Calculations on NiAuBi3 (P21/m, No. 11) with r²SCAN+rVV10 yield a mean Bader effective charge QB of Ni of -0.29 e, a mean Bader effective charge QB of Au of -0.63 e and a mean Bader effective charge QB of Bi of 0.31 e.